r²SCAN run on CeRh3 (space group Pm-3m) finished: temperature coefficient of resistivity at room temperature = 0.35 % per K, volume resistivity at 77 K = 2.3 uOhm cm, 8 nm wire resistivity at room temperature along the best of three axes = 20 uOhm cm, current-weighted electron mean free path at room temperature = 6.6 nm, Drude relaxation time at room temperature = 12 fs, electronic part of the thermal conductivity at room temperature derived from the electrical resistivity via the W–F law = 55 W/(m K)